Ba3Sc4O9 (R-3) | mBEEF | hole effective mass (harmonic mean over directions) 1.445 m₀
monoclinic AlLaSSe (Pm) | LDA (remark: doubtful: the gap is so narrow that the bands may be inverted) | hole effective mass (harmonic mean over directions) 0.343 m₀
Al3PAsSb (C222) | HLE17 (remark: doubtful) | hole effective mass (harmonic mean over directions) 0.306 m₀
monoclinic BaLi2SeSiTe3 (Cm) | vdW-DF2 | hole effective mass (harmonic mean over directions) 0.704 m₀